α-cristobalite SiO2(101) with 4.9 single silanols per nm², reaction O-Sn(NMe2)3* + NH3 → O-Sn(NH2)(NMe2)2* + HNMe2 (co-reactant's ligand exchange; following O-H* + Sn(NMe2)4 → O-Sn(NMe2)3* + HNMe2; the grafted Sn is bonded to one O of the surface), 1.63 nm² cell; transition-state theory on RPBE//r2SCAN+rVV10 (remark: r2SCAN+rVV10 missed its lab check on barriers; the products lie above the transition state); log10 of the rate coefficient in s⁻¹ for crossing the barrier out of the adsorbed state at 300 °C 5.1; log10 of the rate coefficient in s⁻¹ for crossing the barrier out of the adsorbed state at 400 °C 6.1
H/Si(111) at a coverage of one H on each first-layer Si, reaction Si-H* + AlMe3 → Si-AlMe2* + CH4 (ligand exchange on a hydrogen-ended surface), cell area 1.15 nm²; transition-state theory on HSE06-D3(BJ)//r2SCAN+rVV10 (remark: not checked against measurements); common logarithm of the rate coefficient in s⁻¹ for reaction from the adsorbed state at T = 300 °C 2.6; common logarithm of the rate coefficient in s⁻¹ for reaction from the adsorbed state at T = 400 °C 4.0